Crystal; Space group; Case; Functional; E_f (5 nm NP, from slabs relaxed by MLIP, not DFT) [eV atom⁻¹]
La2Zn5Sn; Cmcm; -; r2SCAN+rVV10, with faces that a learned potential relaxed and DFT didn't; -0.317
α-quartz BeF2; P3_121; -; r2SCAN, with faces that a learned potential relaxed and DFT didn't; -3.431
orthorhombic BeSr2O3; Cmce; -; r2SCAN, with faces that a learned potential relaxed and DFT didn't; -2.868
tetragonal MnNdO4; I4_1/amd; -; r2SCAN+U, with faces that a learned potential relaxed and DFT didn't; -2.385
tetragonal Hf3GeO8; I-42m; -; r2SCAN, with faces that a learned potential relaxed and DFT didn't; -3.147
Hf4GeC2; Cmcm; -; r2SCAN, with faces that a learned potential relaxed and DFT didn't; -0.606
tetragonal Sc2O2Te; I4/mmm; face: (0 0 1); r2SCAN, with faces that a learned potential relaxed and DFT didn't; -2.889
tetragonal GaNdSb2; I-42d; face: (0 0 1); r2SCAN+rVV10, with faces that a learned potential relaxed and DFT didn't; -0.590
rhombohedral Zr2CTe; R3m; -; r2SCAN, with faces that a learned potential relaxed and DFT didn't; -0.793
orthorhombic Cr5O12; Pbcn; -; r2SCAN+U, with faces that a learned potential relaxed and DFT didn't; -1.746
tetragonal Pt8Ti; I4/mmm; -; r2SCAN, with faces that a learned potential relaxed and DFT didn't; -0.190
cubic Zr6ScN8; Fm-3m; -; r2SCAN, with faces that a learned potential relaxed and DFT didn't; -1.695
orthorhombic Y4C5; Pbam; -; r2SCAN+rVV10, with faces that a learned potential relaxed and DFT didn't; -0.308
rhombohedral CuGdO2; R-3m; -; r2SCAN+U+rVV10, with faces that a learned potential relaxed and DFT didn't; -2.432
chalcopyrite AgGaSe2; I-42d; -; r2SCAN+rVV10, with faces that a learned potential relaxed and DFT didn't; -0.416
orthorhombic Lu2CaO4; Pnma; -; r2SCAN, with faces that a learned potential relaxed and DFT didn't; -3.492